Calculated properties

OFR2 predicts that Ti3TaIn2 (space group P4/mmm, no. 123) (remark: doubtful: it includes the strain energy of another functional's geometry) has a formation energy of -0.17 eV/atom. PET-MAD-S 1.6 (machine-learned potential) gives PbSn5Se2S4 (space group C2) a formation energy of -0.46 eV/atom. HSE06 predicts that Cu4AlInS6 (space group Cm) has a formation energy of -0.56 eV/atom. PBEsol predicts that RuP3 (space group P-1, no. 2) has a formation energy of -0.61 eV/atom. PET-OMat-S (machine-learned potential) predicts that ZrNbFe2P2 (space group Pmn2_1, no. 31) has a formation energy of -0.98 eV/atom. r2SCAN gives Be2SnSiP4 (space group I-4, no. 82) a formation energy of -0.36 eV/atom. PET-MAD-S 1.6 (machine-learned potential) gives HfTi2C (space group Cmmm, no. 65) a formation energy of -0.56 eV/atom. r2SCAN+rVV10 predicts that SrNiO3 (strontium nickelate) (space group P6_3mc, no. 186) has a formation energy of -2.00 eV/atom. PBEsol gives Sc3S2 (space group R-3c, no. 167) a formation energy of -1.57 eV/atom. TM predicts that TaWS2Se2 (space group Cm, no. 8) (remark: doubtful: it includes the strain energy of another functional's geometry) has a formation energy of -0.87 eV/atom. r2SCAN predicts that Sr4Cu3Pd (space group Pm, no. 6) (remark: doubtful: it includes the strain energy of another functional's geometry) has a formation energy of -0.22 eV/atom. HSE06 predicts that AuNiBi2 (space group P-3m1, no. 164) (remark: doubtful: it includes the strain energy of another functional's geometry) has a formation energy of -0.06 eV/atom. PBEsol gives V3Ga2N (space group P4_132, no. 213) a formation energy of -0.70 eV/atom. AM05 predicts that Zr2TaGe2 (space group P4/mbm, no. 127) (remark: doubtful: it includes the strain energy of another functional's geometry) has a formation energy of -0.79 eV/atom. PBEsol predicts that BaSrPt2Sn6 (space group Amm2, no. 38) has a formation energy of -0.69 eV/atom. PBEsol predicts that Pt4MgGa5 (space group Cm) has a formation energy of -0.65 eV/atom.